Calculated properties

| Crystal | Space group | Case | Method | Remark | Net spin moment of the cell [μB] | Largest spin moment on one atom [μB] |
|---|---|---|---|---|---|---|
| cubic Ba2ZrTiO6 | Fm-3m, No. 225 | neutral vacancy on the Zr sublattice, supercell of 40 atoms | revPBE | doubtful: the moment doesn't fit the electron count, so bands are partly filled on this k-mesh | 3.333 | 0.338 |
| trigonal titanium(IV) oxide | P3_121, No. 152 | P at the O position, 1 of 18 replaced | PBE+U | - | 1 | 0.812 |